r2SCAN molecular dynamics run on amorphous SiO2 with 1.4 free OH groups per nm², one impact of a neutral 25 eV Kr atom, normal incidence, impact parameters 0.34 Å to O (0.6 Å deep) and 1.46 Å to Si (1.2 Å deep), slab at 0 K, depth measured from the topmost host atom, positive inward (remark: the total energy wasn't well conserved; one trajectory, not a mean; a learned potential made the glass) finished: E_kin,slab(t = 1.3 fs) = 0.00 eV, E_kin,slab(t = 10.3 fs) = 0.01 eV, E_kin,slab(t = 19.3 fs) = 0.18 eV, E_kin,slab(t = 28.3 fs) = 3.42 eV, E_kin,slab(t = 29.8 fs) = 4.49 eV, E_kin,slab(t = 43.2 fs) = 7.33 eV